First-principles data

compound; case; method; remark; result
isolated neutral Na–Ni atom pair; lowest electronic state found, relative to the separate atoms; scalar-relativistic Hartree-Fock; not checked against measurements; "interaction energy at a separation of 1 Å 51.66 eV; interaction energy at a separation of 1.1 Å 32.70 eV; interaction energy at a separation of 1.2 Å 21.25 eV; interaction energy at a separation of 1.3 Å 14.38 eV; interaction energy at a separation of 1.4 Å 10.19 eV; interaction energy at a separation of 1.5 Å 7.566 eV"
an isolated pair of neutral O and Xe atoms; lowest electronic state found, relative to the separate atoms; scalar-relativistic LDA; not checked against measurements; "interaction energy at a separation of 1.1 Å 40.99 eV; interaction energy at a separation of 1.2 Å 23.23 eV; interaction energy at a separation of 1.3 Å 12.53 eV; interaction energy at a separation of 1.4 Å 6.195 eV; interaction energy at a separation of 1.5 Å 2.541 eV; interaction energy at a separation of 1.6 Å 0.521 eV"
isolated neutral Si–Cr atom pair; lowest electronic state found, relative to the separate atoms; scalar-relativistic ωB97M-V; not checked against measurements; "interaction energy at a separation of 0.45 Å 957.2 eV; interaction energy at a separation of 0.5 Å 710.4 eV; interaction energy at a separation of 0.6 Å 420.2 eV; interaction energy at a separation of 0.7 Å 267.0 eV; interaction energy at a separation of 0.8 Å 169.7 eV; interaction energy at a separation of 0.9 Å 103.9 eV"
isolated neutral Ne–Sb atom pair; lowest electronic state found, relative to the separate atoms; scalar-relativistic LDA; not checked against measurements; "interaction energy at a separation of 0.5 Å 993.4 eV; interaction energy at a separation of 0.6 Å 563.7 eV; interaction energy at a separation of 0.7 Å 342.8 eV; interaction energy at a separation of 0.8 Å 219.0 eV; interaction energy at a separation of 0.9 Å 140.1 eV; interaction energy at a separation of 1 Å 87.42 eV"
an isolated pair of neutral Ag and Sb atoms; lowest electronic state found, relative to the separate atoms; scalar-relativistic Hartree-Fock; not checked against measurements; "interaction energy at a separation of 0.8 Å 678.3 eV; interaction energy at a separation of 0.9 Å 428.5 eV; interaction energy at a separation of 1 Å 278.8 eV; interaction energy at a separation of 1.1 Å 183.4 eV; interaction energy at a separation of 1.2 Å 118.2 eV; interaction energy at a separation of 1.3 Å 76.32 eV"
isolated neutral B–Mg atom pair; lowest electronic state found, relative to the separate atoms; scalar-relativistic MP2; not checked against measurements; "interaction energy at a separation of 0.3 Å 692.1 eV; interaction energy at a separation of 0.35 Å 497.3 eV; interaction energy at a separation of 0.4 Å 361.0 eV; interaction energy at a separation of 0.45 Å 264.8 eV; interaction energy at a separation of 0.5 Å 196.8 eV; interaction energy at a separation of 0.6 Å 113.6 eV"
an isolated pair of neutral C and Cu atoms; lowest electronic state found, relative to the separate atoms; scalar-relativistic CCSD(T); not checked against measurements; "interaction energy at a separation of 0.9 Å 34.30 eV; interaction energy at a separation of 1 Å 20.13 eV; interaction energy at a separation of 1.1 Å 11.32 eV; interaction energy at a separation of 1.2 Å 5.732 eV; interaction energy at a separation of 1.3 Å 2.229 eV; interaction energy at a separation of 1.4 Å 0.108 eV"
isolated neutral Na–In atom pair; lowest electronic state found, relative to the separate atoms; scalar-relativistic ωB97M-V; not checked against measurements; "interaction energy at a separation of 0.2 Å 9778.5 eV; interaction energy at a separation of 0.25 Å 6010.8 eV; interaction energy at a separation of 0.3 Å 3960.9 eV; interaction energy at a separation of 0.35 Å 2763.7 eV; interaction energy at a separation of 0.4 Å 1982.9 eV; interaction energy at a separation of 0.45 Å 1433.1 eV"
isolated neutral Si–Cu atom pair; lowest electronic state found, relative to the separate atoms; scalar-relativistic MP2; not checked against measurements; "interaction energy at a separation of 1.8 Å -1.362 eV; interaction energy at a separation of 2 Å -2.192 eV"
isolated neutral B–Sr atom pair; lowest electronic state found, relative to the separate atoms; scalar-relativistic PBE0; not checked against measurements; "interaction energy at a separation of 0.9 Å 68.18 eV; interaction energy at a separation of 1 Å 43.41 eV; interaction energy at a separation of 1.1 Å 27.88 eV; interaction energy at a separation of 1.2 Å 18.24 eV; interaction energy at a separation of 1.3 Å 12.24 eV; interaction energy at a separation of 1.4 Å 8.403 eV"
isolated neutral P–Ti atom pair; lowest electronic state found, relative to the separate atoms; scalar-relativistic r2SCAN; "not checked against measurements; r2SCAN's free Ti atom has a configuration that isn't the lowest in CCSD(T)"; "interaction energy at a separation of 0.8 Å 183.7 eV; interaction energy at a separation of 0.9 Å 113.5 eV; interaction energy at a separation of 1 Å 69.38 eV; interaction energy at a separation of 1.1 Å 43.03 eV; interaction energy at a separation of 1.2 Å 27.24 eV; interaction energy at a separation of 1.3 Å 16.80 eV"
isolated neutral Ti–Ge atom pair; lowest electronic state found, relative to the separate atoms; scalar-relativistic Hartree-Fock; not checked against measurements; "interaction energy at a separation of 1.2 Å 46.61 eV; interaction energy at a separation of 1.3 Å 31.10 eV; interaction energy at a separation of 1.4 Å 21.17 eV; interaction energy at a separation of 1.5 Å 14.56 eV; interaction energy at a separation of 1.6 Å 9.984 eV; interaction energy at a separation of 1.8 Å 4.785 eV"
isolated neutral Ru–Pd atom pair; lowest electronic state found, relative to the separate atoms; scalar-relativistic r2SCAN; not checked against measurements; "interaction energy at a separation of 0.35 Å 8101.7 eV; interaction energy at a separation of 0.4 Å 5554.9 eV; interaction energy at a separation of 0.45 Å 3946.6 eV; interaction energy at a separation of 0.5 Å 2902.0 eV; interaction energy at a separation of 0.6 Å 1656.4 eV; interaction energy at a separation of 0.7 Å 962.7 eV"
an isolated pair of neutral C and W atoms; lowest electronic state found, relative to the separate atoms; scalar-relativistic PBE0; not checked against measurements; "interaction energy at a separation of 0.2 Å 7056.9 eV; interaction energy at a separation of 0.25 Å 4296.8 eV; interaction energy at a separation of 0.3 Å 2800.2 eV; interaction energy at a separation of 0.35 Å 1890.1 eV; interaction energy at a separation of 0.4 Å 1307.2 eV; interaction energy at a separation of 0.45 Å 927.6 eV"
isolated neutral K–Sn atom pair; lowest electronic state found, relative to the separate atoms; scalar-relativistic LDA; not checked against measurements; "interaction energy at a separation of 2 Å 3.451 eV; interaction energy at a separation of 2.2 Å 1.339 eV; interaction energy at a separation of 2.4 Å -0.122 eV; interaction energy at a separation of 2.6 Å -0.942 eV; interaction energy at a separation of 2.8 Å -1.364 eV"
isolated neutral Cl–Y atom pair; lowest electronic state found, relative to the separate atoms; scalar-relativistic CCSD(T); "not checked against measurements; less sure, as one determinant describes the pair poorly"; interaction energy at a separation of 1.1 Å 84.52 eV